Formula & Symmetry & System & Functional & Result \\
\hline
rhombohedral Bi2Se3 & R-3m & B on Bi's site & r2SCAN+rVV10 & Bader charge of the B atom in charge state 0 0.91 e \\
tetragonal ordered AlSb0.5As0.5 & No. 115 & B_i defect, ordered phase of the alloy & r2SCAN+rVV10 & Bader charge of the B atom in charge state +1 -0.94 e; Bader charge of the B atom in charge state 0 -1.10 e; Bader charge of the B atom in charge state -1 -1.29 e \\